Compound	Symmetry	Functional	Result
Ca$_{3}$ZnN$_{2}$O	P4/mmm	WC	hole mass (harmonic mean over directions) 0.668 m_e
alpha-Co	P6$_{3}$/mmc	PBEsol+DMFT	largest lasting moment of a d shell in the paramagnet 0.643 μB; largest instantaneous moment of a d shell 1.583 μB; mass enhancement of the quasiparticles 2.006